First-principles data

rhombohedral SnPb$_3$Se$_3$Te [R3m, #160] (ε$_{biax}$ = -2% in the (0001) plane) was studied in r2SCAN+rVV10, where its cell volume per atom equals 29 A^3/atom. Rh3In [Pm-3m] was studied in PBEsol, where its lowest optical phonon frequency at Γ (imaginary shown as negative) equals 126.3 1/cm, its EPC constant λ equals 0.542 and its electron mean free path at 300 K equals 3.822 nm.